First-principles data

formula & symmetry & system & method & remark & ω_max(Γ) [1/cm] & lab value \\
\hline
Zn2HfSiO6 & R3 & - & DFT-r2SCAN & without LO-TO splitting & 809 & - \\
Sr2CaPd3Si6 & C2/m & on the lattice of Sr2CaNi3Si6 & SevenNet-0 (machine-learned potential) & without LO-TO splitting & 372 & - \\
TiFe2Co2Au & Imm2 & - & EAM (force field) & without LO-TO splitting & 419 & - \\
Sb4AlNAs4 & I-4 & - & DFT-HSE06 & without LO-TO splitting & 411 & - \\
IrRh2Pt & I-4m2 & - & DFT-r2SCAN & without LO-TO splitting & 219 & - \\
Cd4ZnSTe4 & R3m & (11-20) plane strained biaxially by -0.5% & PET-MAD-S 1.6 (machine-learned potential) & without LO-TO splitting & 270 & - \\
AlBP2 & R3m & at a pressure of 2 GPa & PET-OMat-S+D3(BJ) (machine-learned potential) & without LO-TO splitting & 729 & - \\
MgTeSe4 & P2/c & - & DFT-r2SCAN & without LO-TO splitting & 267 & - \\
Ni5Sn & R32 & - & DFT-r2SCAN & without LO-TO splitting & 280 & - \\
sodium zinc arsenate & I-4 & - & DFT-r2SCAN & without LO-TO splitting & 839 & - \\
GeTiO3 & R-3 & - & DFT-r2SCAN & without LO-TO splitting & 698 & - \\
tin dioxide & C2/m & - & DFT-PBEsol & without LO-TO splitting & 724 & SnO2 (rutile, P42/mnm): highest zone-centre phonon 776 cm⁻¹ (single crystal, B2g, Raman) \\
InGa5B2Sb8 & R3m & - & DFT-PBEsol & without LO-TO splitting & 545 & - \\
ordered MgS0.25Se0.75 & Pm-3m & - & DFT-PBEsol & without LO-TO splitting & 243 & - \\
ruthenium tetroxide & I-42m & at a pressure of 6 GPa & optB88-vdW & without LO-TO splitting & 943 & - \\
antiperovskite Mn4N & Pm-3m & +1.5% uniaxial strain along [001], other dimensions held & PET-OMat-S (machine-learned potential) & without LO-TO splitting & 617 & - \\
sodium hydrogen selenide & R-3m & - & MACE-MPA-0 (machine-learned potential) & without LO-TO splitting & 2381 & - \\
SnAuAgIn & I-4m2 & - & DFT-PBEsol & without LO-TO splitting & 144 & - \\
CuHg2GaS4 & I-4 & - & DFT-r2SCAN & without LO-TO splitting & 338 & - \\
ordered AgCl0.75Br0.25 & I-42m & -0.75% [001] uniaxial strain & DFT-PBEsol & without LO-TO splitting & 201 & - \\
SiGe5 & Imm2 & - & SevenNet-0 (machine-learned potential) & without LO-TO splitting & 306 & - \\
CaSrZnN2 & I4mm & - & DFT-PBEsol & without LO-TO splitting & 685 & - \\
Sr2HgO2Cl2 & C2/m & (001) plane strained biaxially by +0.5% & DFT-PBEsol & without LO-TO splitting & 600 & - \\
ZrMoS4 & Pm & +3% biaxial strain in the (001) plane & GFN1-xTB (tight binding) & doubtful: it relaxed to a cell whose proportions differ from the given one's by over 8%; without LO-TO splitting & 330 & - \\